formula  space group  system  method  remark  result
Si(111), with one H on each top Si atom  -  etch step (*Si)Si(OH)3 + H(g) → *Si• + SiH(OH)3(g) (H• breaking the last Si-Si back bond), 1.15 nm² cell  HSE06-D3(BJ)//r2SCAN+rVV10 with a ωB97M-V cluster correction  r2SCAN+rVV10 missed its lab check on barriers; a lower path may exist; a state is metallic, and so sensitive to the k-mesh; its electronic state is in doubt; semilocal DFT tends to lower or remove radicals' barriers  E(TS) − E(separated reactants) 0.93 eV
monoclinic ZrO₂  P2₁/c  substitutional Ge on the Zr site adjacent to substitutional Ge on the Zr site, charge +1, spin 1/2, about Ci symmetry, nucleus: Zr with 7 O at 2.04 to 2.29 Å, 4.81 Å from the atom with the most spin, mean of 2 alike  PBEsol on HSE06 geometries  -  ⁹¹Zr quadrupole coupling constant CQ 32.5 MHz; site spin magnetisation (Voronoi-cell integration) 0.000 electrons